DFT results

LiCaP (P63/mmc); HSE06; theoretical E<sub>g</sub> 1.9 eV
Cd<sub>2</sub>SiS<sub>4</sub> (I-42m), start: r²SCAN; GW (G0W0 from r2SCAN); theoretical E<sub>g</sub> 3.6 eV
rubidium hexahydroxostannate (R-3); HSE06; theoretical E<sub>g</sub> 5.7 eV
CsInW2O8 (P-3); HSE06; theoretical E<sub>g</sub> 6.3 eV
Hg3Se2Cl2 (P-4m2); HSE06; theoretical E<sub>g</sub> 0.8 eV [measured: Hg3Se2Cl2 (I213): band gap = 3.2 eV]
Ca2YbIn2H2 (I4/mmm); r²SCAN; theoretical E<sub>g</sub> 0.0 eV
CuLa<sub>2</sub>RbTeSe<sub>3</sub> (Cmcm); r²SCAN; theoretical E<sub>g</sub> 1.4 eV
NaBiF6 (R-3); r²SCAN; theoretical E<sub>g</sub> 3.9 eV
KP<sub>2</sub>N<sub>3</sub>F<sub>2</sub> (P31m); HSE06; theoretical E<sub>g</sub> 6.7 eV
samarium tantalate (P2/c); HSE06 (remark: 4f levels left out); theoretical E<sub>g</sub> 5.6 eV [measured: SmTaO4 (C2/c): optical gap = 3.68 eV (diffuse reflectance)]
RbKPtTe2 (Imm2); DD-r2SCANH with spin-orbit coupling; theoretical E<sub>g</sub> 1.8 eV
Sn<sub>4</sub>Er<sub>4</sub>CaTe<sub>11</sub> (C2/m); HSE06 (remark: 4f levels left out); theoretical E<sub>g</sub> 1.5 eV
OsRe<sub>3</sub>V<sub>3</sub>Si (R-3m); GGA-PBEsol; theoretical E<sub>g</sub> 0.0 eV
KLiHfS3 (Cmcm); HSE06; theoretical E<sub>g</sub> 2.5 eV
TaNaN<sub>2</sub> (P2/c); HSE06; theoretical E<sub>g</sub> 2.3 eV
Pb<sub>2</sub>LiCs (R-3m); r²SCAN; theoretical E<sub>g</sub> 0.0 eV
LiMgH3 (R3); HSE06; theoretical E<sub>g</sub> 4.3 eV
wurtzite zinc selenide (P6<sub>3</sub>mc); GW (G0W0 from r2SCAN); theoretical E<sub>g</sub> 2.8 eV [measured: band gap = 2.8 eV (wurtzite, 0 K, direct)]
Mg3Ga4Se9 (P-3m1); HSE06; theoretical E<sub>g</sub> 1.3 eV
MgNaSb (Pnma); HSE06; theoretical E<sub>g</sub> 1.7 eV
Bi<sub>2</sub>Ca<sub>4</sub>Te<sub>3</sub>I<sub>2</sub> (P-3m1); optB86b-vdW; theoretical E<sub>g</sub> 0.5 eV
ScLuK<sub>2</sub>S<sub>4</sub> (P2/c); HSE06; theoretical E<sub>g</sub> 3.0 eV
MgTl<sub>2</sub>Br<sub>4</sub> (I4/mmm); DD-r2SCANH with spin-orbit coupling; theoretical E<sub>g</sub> 4.7 eV
Cs2GeI3Cl (Imm2); HSE06; theoretical E<sub>g</sub> 1.8 eV